Computed values

| formula | symmetry | case | theory | remark | zero phonon line (hole capture at charge +1) [eV] | relaxation energy (hole capture at charge +1) [eV] | mean phonon energy (hole capture at charge +1) [meV] | lower bound on the Huang Rhys factor (hole capture at charge +1) | classical barrier to nonradiative capture (hole capture at charge +1) [eV] | emission peak if radiative (hole capture at charge +1) [eV] |
|---|---|---|---|---|---|---|---|---|---|---|
| Hf3ZrO8 | P-1 | O vacancy, site 2i at 0.43 0.35 0.83 | r2SCAN with HSE06 band edges | further charges may be stable | 3.47 | 1.10 | 51 | 21.4 | 1.27 | 2.37 |